First-principles data

PET-OMAD-S (machine-learned potential) run on V2MoGe6 (No. 21) finished: lowest optical-branch frequency at the BZ center (negative for an imaginary mode) = 122.7 cm-1
rVV10 run on Zr2S3Se (No. 8) finished: lowest optical-branch frequency at the BZ center (negative for an imaginary mode) = 58.17 cm-1
AM05 run on SrHSeBr (No. 186) finished: lowest optical-branch frequency at the BZ center (negative for an imaginary mode) = 38.19 cm-1
r²SCAN run on Mo4SiGe (No. 26) finished: lowest optical-branch frequency at the BZ center (negative for an imaginary mode) = 71.12 cm-1
GGA-PBEsol run on Cs3Cu2I (No. 123) finished: lowest optical-branch frequency at the BZ center (negative for an imaginary mode) = 19.54 cm-1
MACE-MPA-0 (machine-learned potential) run on SrAuAl (No. 62) finished: lowest optical-branch frequency at the BZ center (negative for an imaginary mode) = 38.00 cm-1
SevenNet-0 (machine-learned potential) run on Ti8Ru3Cu5 (No. 99) finished: lowest optical-branch frequency at the BZ center (negative for an imaginary mode) = -33.89 cm-1
SevenNet-0 (machine-learned potential) run on Sr2ZrNbO6 (No. 12) finished: lowest optical-branch frequency at the BZ center (negative for an imaginary mode) = 64.86 cm-1